DFT results

With r²SCAN, we obtain for AgYS<sub>2</sub> (#156) (remark: signs depend on the cell's orientation) a bare electronic contribution to r<sub>22</sub> of 0.87 pm/V, a bare electronic contribution to r<sub>51</sub> of -0.15 pm/V, a bare electronic contribution to r<sub>13</sub> of -0.15 pm/V and a bare electronic contribution to r<sub>33</sub> of -0.56 pm/V.

Calculations on half-Heusler BiCoZr with r²SCAN (remark: signs depend on the cell's orientation) yield a bare electronic contribution to r<sub>41</sub> of 0.57 pm/V.

With r²SCAN, we obtain for La<sub>3</sub>TeO<sub>9</sub>B (#173) (remark: signs depend on the cell's orientation) a bare electronic contribution to r<sub>13</sub> of -0.09 pm/V, a bare electronic contribution to r<sub>51</sub> of -0.09 pm/V, a bare electronic contribution to r<sub>41</sub> of 0.00 pm/V and a bare electronic contribution to r<sub>33</sub> of 0.03 pm/V.

With r²SCAN and r²SCAN+rVV10, we obtain for InGaS3 (Cmc21) (remark: signs depend on the cell's orientation) a bare electronic contribution to r<sub>23</sub> of -0.99 pm/V, a bare electronic contribution to r<sub>33</sub> of 0.50 pm/V, a bare electronic contribution to r<sub>13</sub> of -0.49 pm/V, a bare electronic contribution to r<sub>42</sub> of -0.78 pm/V and a bare electronic contribution to r<sub>51</sub> of -0.48 pm/V.